Computed values

Formula & System & Method & Remark & log10 of the rate constant of the forward reaction in s⁻¹ at 200 °C & log10 of the rate constant of the forward reaction in s⁻¹ at 300 °C & log10 of the rate constant of the forward reaction in s⁻¹ at 400 °C \\
\hline
surface reaction CH3CH(CH3)OH* → CH3CH(CH3)O* + H* on the (0001) face of ruthenium at an initial methylcyclopentadienyl (MeCp) coverage of 1.9 nm⁻² & supercell area of 1.59 nm² & harmonic transition-state theory on r2SCAN+rVV10//rev-vdW-DF2 & the same calculation in rev-vdW-DF2 missed its lab check on clean surfaces' barriers; may be too fast, as any rise to the separated fragments isn't counted & 8.2 & 9.0 & 9.6 \\